Simulation summary

Crystal; Space group; System; Theory; Remark; Result
V_O with added N near the a-HfO₂/a-In₃GaZn₂O₈ interface; -; 0.0 Å into the a-HfO₂ from interface 2; HSE06; "one site in one model; includes a wider rearrangement of the stack; a lower structure may be missing; not checked against measurements"; "binding energy Eb referenced to an isolated N atom, positive for a bound state, with the defect charge unchanged at +2 2.32 eV; dissociation energy for release of a free N atom, EF = E_VBM of a-In₃GaZn₂O₈ 4.88 eV; binding energy of N relative to a free N atom (positive if bound), Fermi level at midgap of amorphous In₃GaZn₂O₈ 2.62 eV; N binding energy with EF at the conduction band edge of a-In₃GaZn₂O₈ (free-atom reference, positive = bound) 2.90 eV"
gaseous InCl2(OH); -; name: dichloro(hydroxo)indium; binary-encounter-Bethe (BEB) theory on Hartree-Fock orbitals with an ωB97M-V threshold; not checked against measurements; "total electron ionization (EI) cross-section maximum 11.2 Å²; electron ionization (EI) cross-section peak energy 80 eV"
amorphous In-Ga-Zn-O (In:Ga:Zn = 1:2:1); -; "Zn atom (bonded to 4 O; to 5 O without the defect; 3.36 Å from the defect) at an O vacancy (charge 0; the missing O was bonded to 1 In and 2 Ga; nearest metals In at 1.6 Å, Ga at 1.7 Å, Ga at 2.9 Å, In at 3.1 Å and Zn at 3.4 Å)"; HSE06 on r2SCAN geometries; "such values missed their lab check; a learned potential made the glass; includes a lasting rearrangement of the glass; the sign means little, as η is near 1"; C_Q (e²qQ/h) of ⁶⁷Zn 35.5 MHz
the gas-phase dissociative electron attachment e⁻ + BCl2(SMe) → BCl(SMe)⁻ + Cl; -; -; B2GP-PLYP-D3(BJ)//ωB97X-D3(BJ); not checked against measurements; thermochemical threshold at 0 K 4.02 eV
monoclinic HfO₂; P2₁/c, No. 14; V_Hf, charge -3, spin 1/2, about C1 symmetry, nucleus: O with 4 Hf at 2.17 to 2.29 Å and 1 O at 2.20 Å, 2.2 Å from the atom with the most spin; HSE06; this charge is never the stable one; "isotropic hyperfine parameter a for ¹⁷O -59.0 MHz; ¹⁷O dipolar hyperfine coupling T (A∥ = a_iso + 2T) -33.0 MHz; e²qQ/h for ¹⁷O -2.87 MHz; EFG asymmetry parameter η 0.17; atomic spin population (Voronoi partitioning) 0.195 electrons; Ns↑ − Ns↓ in the atom's PAW sphere 0.008 electrons"
bare Si(100), with buckled dimers (p(2×2)); -; "surface Si atom (bonded to 3 Si, and to Hf of the adsorbate; 0.2 Å below the adsorbate-free surface's top heavy atom; one of 2 alike) beside intact adsorbed HfI4, coverage 0.85 per nm²"; r2SCAN ΔSCF on r2SCAN+rVV10 geometries; its lab check passed, but had no case like this; "Si 2p3/2 XPS peak position on a binding-energy scale zeroed at the adsorbate-free surface's vacuum level and calibrated with one measured line 103.48 eV; ΔBE(Si 2p3/2) vs. the substrate peak -0.76 eV; initial-state Si 2p3/2 chemical shift referenced to the substrate signal -0.64 eV; final-state (screening) contribution to the Si 2p3/2 binding energy shift from the substrate line -0.12 eV"
amorphous Si₃N₄, surface groups: 4.3 NH₂/nm² + 4.3 NH/nm²; -; reaction N-H* + B2H6 → N-B2H5* + H2, 1.16 nm² periodic slab, gas held at 10 Pa; transition-state theory on optB88-vdW//r2SCAN+rVV10; "r2SCAN+rVV10 missed its lab check on sticking probabilities; a higher saddle may lie on the way; its edge-sharing tetrahedra may be unusually reactive; one patch of a glass that a learned potential made; other bonds change too; the saddle may be that of another motion; the slab has a lower form; with estimated vibrations"; "base-10 logarithm of the per-site net rate in s⁻¹ at 150 °C, assuming no competing reactions -15.9; base-10 logarithm of the per-site net rate in s⁻¹ at 250 °C, assuming no competing reactions -12.6; base-10 logarithm of the per-site net rate in s⁻¹ at 350 °C, assuming no competing reactions -10.4; base-10 logarithm of the per-site net rate in s⁻¹ at 450 °C, assuming no competing reactions -8.8"
tetragonal (P42/nmc) ZrO2 with Ti on 6.25% of the cation sites; -; clamped to the polar phase's (111) plane at +2% biaxial strain, in its own lowest orientation, one quasi-random Zr30Ti2O64 cell; r2SCAN+rVV10; "this method missed its lab check; the tetragonal cell is distorted, and is tetragonal only on average"; "⟨ε^S⟩, static relative permittivity 51.1; static permittivity normal to the film at fixed strain, with its fourfold axis at about 55° to the film's normal 32.8; lowest principal clamped static permittivity ε^S 18.6; middle eigenvalue of the static dielectric tensor at fixed strain 41.1; highest principal static k value at fixed strain 93.5"
SiO₂(0001) (α-quartz, 9.7 geminal SiOH/nm²); -; ordered monolayer of the aminosilane C8H21NSi (O-H* + R-SiMe2(NMe2) → O-SiMe2R* + HNMe2, R = butyl); BEEF-vdW on rev-vdW-DF2 geometries; "not checked against measurements; a small difference, which magnifies errors"; "reaction energy ΔEr per molecule inserted into the monolayer (from 1.95 to 2.44 molecules/nm², negative if downhill) -0.7 eV; reaction energy ΔEr per molecule inserted into the monolayer (from 2.44 to 3.25 molecules/nm², negative if downhill) 1.4 eV"
In₂O₃ (amorphous); -; "O atom (bonded to 3 In; 3.18 Å from the defect) at an O vacancy holding one H (charge -1; as H on metal; the missing O was bonded to 3 In; nearest metals In at 1.4 Å, In at 1.9 Å, In at 2.3 Å, In at 3.1 Å and In at 3.8 Å)"; r²SCAN; "such values missed their lab check; a learned potential made the glass; metals trap two of the electrons, and in HSE06 such forms are almost never as stable as charge +1"; "¹⁷O quadrupole coupling C_Q (eQV_zz/h) 4.50 MHz; EFG asymmetry parameter η 0.46"
anatase TiO₂:Al,Cl (1 Al replacing Ti, 1 Cl replacing O, 16-formula-unit cell); -; lowest in energy of the arrangements tried, cell shape and volume relaxed, space group P1, parent anatase cell axes with a ≤ b; PBEsol on r2SCAN+rVV10 geometries; not checked against measurements; "mean Born dynamical charge of oxygen in the a direction -3.22 e; avg. O Born effective charge (BEC, bb component) -3.04 e; mean Born effective charge Z*cc of O -2.78 e; mean Born dynamical charge of chlorine in the a direction -0.45 e; avg. Cl Born effective charge (BEC, bb component) -1.77 e; mean Born effective charge Z*cc of Cl -1.14 e"
amorphous In-Ga-Zn-O (In:Ga:Zn = 3:1:1); -; O atom (bonded to 2 In and 2 Zn at 2.01 to 2.25 Å), defect-free, melt-quenched sample 4; HSE06 on r2SCAN geometries; "such values missed their lab check; a learned potential made the glass"; ¹⁷O quadrupole coupling C_Q (eQV_zz/h) 4.14 MHz
fluorinated anatase TiO₂(101) at an F density of 10.3 per nm²; -; reaction Ti* + 4 F* + 3 HCl(g) → Ti vacancy + TiFCl3(g) + 3 HF(g) at a top Ti atom (originally bonded to 4 O and 2 F), 1.16 nm² supercell; r2SCAN+rVV10; this method missed its lab check on which materials etch; overall reaction energy per removed atom 4.27 eV
clean (110) InP; -; reaction P2(g) → P2* (adsorption of a growth species), cell area 1.47 nm²; r2SCAN+rVV10; not checked against measurements; adsorption energy (negative if bound) -1.13 eV
clean Ge(001)-2×1; -; reaction Si3H8(g) → SiH(SiH3)2* + H* (dissociative adsorption) at the two atoms of one dimer (bare Ge and bare Ge), 2.56 nm² cell; r2SCAN+rVV10; not checked against measurements; "adsorption energy of the reactant before it reacts (negative values mean binding) -0.75 eV; product energy referenced to the separated reactants -2.05 eV"
molecular O₂ at an interstitial site in a-In-Zn-O (In:Zn atomic ratio 2:1); -; at a site beside a void where it rests at charge 0 as a triplet O2 molecule, with O bonded to no metal, and O bonded to Zn at 2.27 Å, Zn at 2.45 Å; HISS; "a learned potential made the glass; not checked against measurements, and a related check on crystals missed; one site in one model"; effective correlation energy U_eff -0.04 eV
gas-phase dissociation AlEtCl2 → AlCl2 + C2H5; -; -; ωB97M-V//ωB97X-D3(BJ); not checked against measurements; 0 K bond dissociation energy 3.42 eV
wurtzite AlN; P6₃mc, No. 186; N_Al, charge -2, spin 1, about Cs symmetry, nucleus: Al with 4 N at 1.88 to 1.89 Å, 4.47 Å from the atom with the most spin, mean of 2 alike; DD-PBE0 on HSE06 geometries; -; "²⁷Al quadrupolar coupling constant -0.80 MHz; atomic spin population (Voronoi partitioning) 0.002 electrons"
isolated neutral N–Sb atom pair; -; ΔE = E_pair − ΣE_atom, lowest electronic state identified; scalar-relativistic ωB97M-V; not checked against measurements; "interaction potential at an internuclear distance of 1 Å 63.36 eV; interaction potential at an internuclear distance of 1.1 Å 38.26 eV; interaction potential at an internuclear distance of 1.2 Å 21.54 eV; interaction potential at an internuclear distance of 1.3 Å 10.75 eV; interaction potential at an internuclear distance of 1.4 Å 4.066 eV; interaction potential at an internuclear distance of 1.5 Å 0.124 eV"
C–H bond scission of adsorbed CH to C* and H* on W(110); -; -; harmonic transition-state theory on r2SCAN+rVV10//rev-vdW-DF2; the same calculation in rev-vdW-DF2 missed its lab check on barriers; "log10 of the forward rate coefficient in s⁻¹ at 200 °C 0.7; log10 of the forward rate coefficient in s⁻¹ at 300 °C 2.9; log10 of the forward rate coefficient in s⁻¹ at 400 °C 4.4; log10 of the reverse rate coefficient in s⁻¹ per surface site at 300 °C, for unit coverages of the reacting species 2.6"
SiFN(CH3)2 adsorbed on Ni/Si-terminated NiSi(111); -; -; r2SCAN+rVV10//rev-vdW-DF2; "the same calculation in rev-vdW-DF2 missed its lab check; the surface itself rearranges"; formation energy relative to CH₄(g), NH₃(g), SiH₄(g), HF(g) and H₂(g) -1.34 eV
gas-phase reaction ScBr3 + H2O → ScBr2(OH) + HBr; -; -; ωB97M-V//PBE0-D3(BJ); not checked against measurements; "reaction enthalpy at 298 K 20.5 kJ mol⁻¹; reaction free energy at 298 K and 1 bar 16 kJ mol⁻¹; reaction free energy at 500 K and 1 bar 12 kJ mol⁻¹; reaction free energy at 700 K and 1 bar 7 kJ mol⁻¹"
CH₂-bridged OSG (SiCOH) with CH₂ at 25% of the bridging sites (modeled as Si₃₂C₁₆O₄₈H₃₂); -; one triplet O2 molecule, lowest-energy site in one cell, centered 2.62 Å from the nearest atom of the pristine glass, shortest contact O–H 2.57 Å; PBE0-D3(BJ) on r2SCAN+rVV10 geometries; "not checked against measurements; the glass is a bond-switching model; the search can miss sites where the gas takes an electron or reacts"; incorporation energy relative to the isolated gas species (negative if bound) -0.22 eV
amorphous In-Zn oxide (In:Zn = 1:2); -; "H atom (neighbours Zn at 1.71 Å (which has 5 O), Zn at 1.72 Å (4 O); nearest O at 2.49 and 2.55 Å) at an O vacancy holding two H (charge 0; as two H on metals; the missing O was bonded to 2 In and 2 Zn; nearest metals Zn at 1.9 Å, In at 2.1 Å, In at 2.2 Å, Zn at 3.0 Å and Zn at 3.3 Å)"; HSE06 on r2SCAN geometries; "such values missed their lab check, which had only other elements; a learned potential made the glass; the sign means little, as η is near 1"; "²H QCC (C_Q) 0.037 MHz; EFG asymmetry parameter η 0.98"